{"formula": "InGaO3", "sg": "#155", "case": "-0.5% biaxial strain in the (0001) plane", "xc": "DFT-PBEsol", "strain perpendicular to the (0001) plane [%]": 0.476}
{"formula": "Zr2Nb6C3N5", "sg": "#156", "case": "-1.5% biaxial strain in the (0001) plane", "xc": "DFT-PBE", "strain perpendicular to the (0001) plane [%]": 0.842}
{"formula": "MnBi2Se2Te2", "sg": "#160", "case": "+2% biaxial strain in the (0001) plane", "xc": "rev-vdW-DF2", "strain perpendicular to the (0001) plane [%]": -2.209}
{"formula": "In5GaTe2Se4", "sg": "#156", "case": "+3.6% biaxial strain in the (0001) plane", "xc": "PBE+D3(BJ)", "strain perpendicular to the (0001) plane [%]": -3.002}
{"formula": "GeSc4Te7", "sg": "P-3m1", "case": "-1.6% biaxial strain in the (0001) plane", "xc": "rev-vdW-DF2", "strain perpendicular to the (0001) plane [%]": 1.049}
{"formula": "Sc2Zn2CP2", "sg": "#187", "case": "-2.4% biaxial strain in the (0001) plane", "xc": "DFT-PBE", "strain perpendicular to the (0001) plane [%]": 0.721}
{"formula": "ordered MoS0.25Se1.75", "sg": "#156", "case": "-2.4% biaxial strain in the (0001) plane", "xc": "PBE+D3(BJ)", "strain perpendicular to the (0001) plane [%]": 0.992}
{"formula": "NbMoCN", "sg": "#156", "case": "-2.4% biaxial strain in the (0001) plane", "xc": "DFT-PBE", "strain perpendicular to the (0001) plane [%]": 1.131}